Computed values

At the r2SCAN on HSE06 geometries level, a Ge–Cl defect pair (Ge<sub>Zr</sub>–Cl<sub>O</sub>) in monoclinic ZrO<sub>2</sub> (No. 14) (charge 0, spin 1/2, on the O site with 3 Zr at a mean 2.09 Å, about C1 symmetry, nucleus: O with 1 Ge at 1.99 Å and 2 Zr at 2.09 Å, 1.99 Å from the atom with the most spin) (remark: this charge is never the stable one; in a test radical the isotropic part was over 25% off the all-electron value) shows an isotropic part of the ¹⁷O hyperfine tensor of -21.8 MHz and an anisotropic part b of the ¹⁷O hyperfine interaction (A∥ = a<sub>iso</sub> + 2b) of -8.04 MHz.